Calculated properties

BEEF-vdW predicts that InB5P3As3 (Cm) has a formation enthalpy of 0.03 eV atom⁻¹.
TM gives Fe5Ga2Si (I4/mmm) (remark: doubtful: it includes the strain energy of another functional's geometry) a formation enthalpy of -0.27 eV atom⁻¹.